First-principles data

* isolated Y adatom on H-covered Ru(0001) (1 ML H, fcc sites): r2SCAN+rVV10 (remark: this method missed its lab check on barriers; the adatom is metastable, as it's lower once it enters or rearranges the surface) hopping diffusion barrier in the easiest direction 0.497 eV
* lone Pb ad-atom on Au(100): r2SCAN+rVV10 (remark: this method missed its lab check on barriers) hopping diffusion barrier in the easiest direction 0.598 eV, barrier for exchange with a surface atom 0.386 eV
* Ni/α-Al2O3(0001) (single adatom, clean surface): HSE06//r2SCAN+rVV10 (remark: the same calculation in r2SCAN+rVV10 missed its lab check on barriers; functionals disagree on its spin) hopping diffusion barrier in the easiest direction 0.332 eV
* single Co adatom on the Ta_0.75Cr_0.25 top layer of Ta(110): RPBE (remark: not checked against measurements; functionals disagree on its spin; the added element's arrangement is assumed) hopping diffusion barrier in the easiest direction 0.817 eV, barrier for exchange with a surface atom 0.802 eV